First-principles data

Q: What does r²SCAN give for CuLa (space group #62) (remark: metallic, and in good metals electrons carry most of the heat)?
A: The electronic thermal conductivity by Wiedemann Franz at 300 K is 8.50 W/(m K), the Debye mean of the sound speeds is 1.56 km/s, the highest sound speed in any direction is 3.50 km/s, the lowest sound speed in any direction is 0.95 km/s, the acoustic impedance of a polycrystal is 22.1 MRayl and the least lattice thermal conductivity at 300 K by Cahill's model is 0.39 W/(m K).